## rhombohedral LaAlO3, N at the O position, M_tot = 1 μ_B at q = 0, M_tot = 0 μ_B at q = -1
DD-r2SCAN results
remark: such values missed their lab check
free-to-bound emission linewidth at 0 K (electron capture in charge state 0): 0.53 eV
PL band width W(0 K) for hole capture by the -1 state: 0.50 eV

## interstitial O near the interface of SiO2 on Si(110), 1.2 Å into the Si from interface 2, bonded to 2 Si at charge 0, bonded to 2 Si at charge -2, Fermi level at the VBM of Si, against O2 molecules
r2SCAN results
remark: one site in one model; its rebonding leaves an atom further out short of a bond; a charge may be bound only by the small cell; not checked against measurements
E_form(q = -1): -0.35 eV

## Ga2O3 in the amorphous state, O atom (bonded to 3 Ga; 2.98 Å from the defect) at an O vacancy (charge +2; the missing O was bonded to 3 Ga; nearest metals Ga at 1.6 Å, Ga at 2.1 Å, Ga at 2.2 Å, Ga at 3.1 Å and Ga at 3.3 Å)
r2SCAN results
remark: such values missed their lab check; a learned potential made the glass; includes a lasting rearrangement of the glass
C_Q(¹⁷O): 5.81 MHz
electric field gradient asymmetry parameter: 0.29

## amorphous phase of In-Ga-Zn-O with 2:1:1 cation stoichiometry, In atom (bonded to 6 O; 3.79 Å from the defect) at an O vacancy holding one H (charge -1; as H on metal; the missing O was bonded to 1 In, 1 Ga and 1 Zn; nearest metals Ga at 1.5 Å, In at 1.9 Å, Zn at 2.4 Å, Ga at 3.4 Å and Ga at 3.6 Å)
r2SCAN results
remark: not checked against measurements; a learned potential made the glass; it may ionize in a larger cell; metals trap two of the electrons, and in HSE06 such forms are almost never as stable as charge +1; without the cell's charged background, about 0.2 eV higher per unit of positive charge; with the core hole its sign may differ
In 1s binding energy shift without final-state effects, relative to the In average in the defect-free film: 0.01 eV
initial-state In 1s core-level binding energy shift relative to the same atom in the defect-free structure: 0.00 eV

## monoclinic ZrO2, Mg at the Zr position, M_tot = 1 μ_B at q = -1, M_tot = 0 μ_B at q = -2
HISS results
remark: one charge is never the lowest (negative U); such values missed their lab check
free-to-bound emission linewidth at 0 K (electron capture in charge state -1): 0.63 eV

## attack of aqueous F⁻, accompanied by NH4⁺, on SiCN (modeled by the Si(CH3)(NH2)2-NHSiH3 cluster) with rupture of the Si–N bond, 1 M pre-complexed etchant, +3 explicit H2O, associative route, alternative to the lowest route found
PBE0-D3(BJ)/SMD//B3LYP-D4 results
remark: this method missed its lab check; ωB97M-V's Si-N barriers are far below those from measured etch rates
Gibbs free energy of activation ΔG‡ at 25 °C for the greatest climb from the reactants or any previously reached minimum: 78.4 kJ/mol

## zircon-type HfSiO4, Co at the Hf position, charge -1, spin 2, about C2v symmetry, nucleus: Si with 4 O at 1.63 to 1.64 Å, 3.61 Å from the atom with the most spin, mean of 2 alike
HSE06 results
remark: the isotropic part lacks core polarization
²⁹Si isotropic hyperfine coupling constant: -3.36 MHz
²⁹Si anisotropic HFCC A_aniso (A∥ = A_iso + 2A_aniso): -0.79 MHz

## monolayer MgBr2 on monolayer GaSe (parallel, AbbA BcA stacking), stacking listed bottom to top, anions in uppercase, layers strained to a common in-plane lattice constant
LDA results
remark: not checked against measurements
distance from the top atomic plane of the lower layer to the bottom atomic plane of the upper layer: 3.165 Å
electrostatic potential step Δφ across the slab (vacuum above minus below): 123.3 mV
interlayer shear mode of rigid layers: 13.9 cm⁻¹
interlayer breathing frequency ωLB in the rigid-layer model: 28.4 cm⁻¹

## bare Ru(0001), band of the rock of CH3 bonded to C (the 3rd highest in wavenumber of 4 such; 2 modes per cell) at the reacting site after the step AlMe2(OiPr) → AlMe(OiPr)* + Me*, 1.0 nm² cell
r2SCAN+rVV10 results
remark: such values missed their lab check in r2SCAN+rVV10; the product may have lower forms
lower end of the band's harmonic frequency range: 903 cm⁻¹
upper end of the band's harmonic frequency range: 928 cm⁻¹

## low-density non-crystalline InGaZnO4 (mass density 4.75 g/cm³), Ga atom (bonded to 4 O; 2.99 Å from the defect) at an O vacancy (charge 0; the missing O was bonded to 2 In and 1 Ga; nearest metals In at 1.5 Å, Ga at 1.7 Å, Zn at 2.5 Å, In at 2.7 Å and Ga at 3.0 Å)
HSE06 on r2SCAN geometries results
remark: such values missed their lab check; a learned potential made the glass; includes a lasting rearrangement of the glass
⁷¹Ga quadrupole coupling constant (C_Q): 12.5 MHz

## bimolecular gas-phase abstraction step SiCl3 + NiCl2 → SiCl4 + NiCl
r2SCAN-D4//ωB97X-D3(BJ) results
remark: the same calculation in ωB97M-V missed its lab check on transition metals' reaction enthalpies
ΔH_rxn at 298 K: -41.7 kJ/mol

## α-Al2O3, Ir at the Al position, charge +2, spin 1, about C1 symmetry, nucleus: O with 3 Al at 1.88 to 2.04 Å and 1 Ir at 1.93 Å, 1.93 Å from the atom with the most spin
HSE06 results
¹⁷O A_iso: -6.16 MHz
¹⁷O dipolar hyperfine coupling T (A∥ = a_iso + 2T): -11.2 MHz
¹⁷O quadrupolar coupling constant CQ: -5.04 MHz
asymmetry parameter η: 0.30
spin-up minus spin-down electron count in the atom's Voronoi cell: 0.125 electrons
s-projected spin magnetization within the atom's PAW sphere: 0.002 electrons